Calculated properties

At the PBE, for the best-conducting or the mean polarisation level, Li2BaBi2 (I4/mmm) (wavelength: 633, thickness: 10) shows an energy of the lowest plasmon for the best-conducting or the mean polarisation of 1.76 eV. At the r²SCAN, for the best-conducting or the mean polarisation level, BaCaPt (Pnma) (wavelength: 633, thickness: 10) shows an energy of the lowest plasmon for the best-conducting or the mean polarisation of 2.68 eV. At the r²SCAN+rVV10, for the best-conducting or the mean polarisation level, Hg3I (No. 139) (remark: above a zero of ε1 at 0.75 eV that is too damped to count) shows an energy of the lowest plasmon for the best-conducting or the mean polarisation of 10.70 eV. According to r²SCAN+rVV10, for the best-conducting or the mean polarisation, AcBiBr (No. 63) has an energy of the lowest plasmon for the best-conducting or the mean polarisation of 11.25 eV. According to PBEsol, for the best-conducting or the mean polarisation, CaTl2Pb (No. 123) (wavelength: 532, thickness: 10) has an energy of the lowest plasmon for the best-conducting or the mean polarisation of 10.58 eV. At the r²SCAN, for the best-conducting or the mean polarisation level, Li2PbSn2 (No. 65) shows an energy of the lowest plasmon for the best-conducting or the mean polarisation of 13.14 eV. At the r²SCAN, for the best-conducting or the mean polarisation level, 1T-tantalum disulphide (wavelength: 1550, thickness: 10) (remark: above a zero of ε1 at 2.75 eV that is too damped to count) shows an energy of the lowest plasmon for the best-conducting or the mean polarisation of 21.73 eV. According to r²SCAN+rVV10, for the best-conducting or the mean polarisation, zirconium silicon selenide (No. 129) (remark: above a zero of ε1 at 1.50 eV that is too damped to count) has an energy of the lowest plasmon for the best-conducting or the mean polarisation of 19.77 eV. At the r²SCAN, for the best-conducting or the mean polarisation level, AlB2-type CrB2 (P6/mmm) (remark: above a zero of ε1 at 1.20 eV that is too damped to count) shows an energy of the lowest plasmon for the best-conducting or the mean polarisation of 11.18 eV. According to r²SCAN, for the best-conducting or the mean polarisation, Li2PdCd (No. 225) has an energy of the lowest plasmon for the best-conducting or the mean polarisation of 6.96 eV. At the PBEsol, for the best-conducting or the mean polarisation level, Ta2N3 (P-4m2) (wavelength: 633, thickness: 10) shows an energy of the lowest plasmon for the best-conducting or the mean polarisation of 1.21 eV and a photon energy at which transitions between bands give an ε2 of 1 for the best-conducting or the mean polarisation of 1.23 eV. At the r²SCAN, for the best-conducting or the mean polarisation level, Rh3Se8 (No. 148) shows an energy of the lowest plasmon for the best-conducting or the mean polarisation of 21.64 eV.